rVV10 run on 2H-tungsten(IV) sulfide in P63/mmc, No. 194, lead substitutional on tungsten, 1 in every 8 substituted (remark: doubtful: the moment doesn't fit the electron count, so bands are partly filled on this k-mesh) finished: net spin moment of the cell = 1.036 μB, largest spin moment on one atom = 0.172 μB
DFT (PBEsol) run on CrMnRuAs in F-43m (remark: doubtful) finished: density of states within about 0.2 eV of the Fermi level = 0.389 states/eV per atom, mean Fermi velocity = 2.334 10⁵ m/s, spin polarisation near the Fermi level = 83.59 %, shear modulus (Hill average) = 78.74 GPa, Young's modulus (Hill average) = 209.9 GPa, elastic constant C11 = 307.7 GPa
DFT-LDA run on SnCa2S2O2 in Pbam, No. 55 (remark: doubtful: it includes the strain energy of another functional's geometry) finished: energy of formation = -2.1 eV/atom
hybrid DFT (HSE06) run on Cu2RhBa(11-20) in R3m, No. 160, 4.3 Å thick finished: work function = 3.2 eV
PET-MAD-S 1.6 (machine-learned potential) run on Ti5ZrC6(010) in C2/m, No. 12, 9.3 Å thick finished: surface energy = 4.0 J/m2
HISS run on Ba6O5F(010) in C2/m, No. 12, 11.6 Å thick finished: calculated band gap = 0.0 eV
vdW-DF-cx run on IrZrP in Pnma, No. 62 (remark: doubtful: it includes the strain energy of another functional's geometry) finished: energy of formation = -1.2 eV/atom
r2SCAN-L run on In2IrLa(001) in Cmcm, No. 63, 4.1 Å thick finished: work function = 3.8 eV